Computed values

At the LAK on r²SCAN geometries level, a Ga atom (bonded to 4 O; 2.85 Å from the defect) at interstitial H (charge +1; as a hydroxyl; nearest metals Ga at 2.3 Å, In at 2.7 Å, In at 2.8 Å, Ga at 2.8 Å and In at 3.0 Å) in amorphous-phase InGaZnO4 (remark: such values missed their lab check; a learned potential made the glass) shows a ⁷¹Ga quadrupolar coupling constant C_Q of -19.6 MHz.